Computed values

| Crystal | Space group | Method | Degree of compensation of positive thermal expansion by NTE modes at T = 300 K, calculated with PBEsol [%] | Adiabatic dT/dP at T = 300 K (DFT-PBEsol) [K/GPa] |
|---|---|---|---|---|
| K2P3 | Fmmm | GGA-PBEsol | 1 | 24.5 |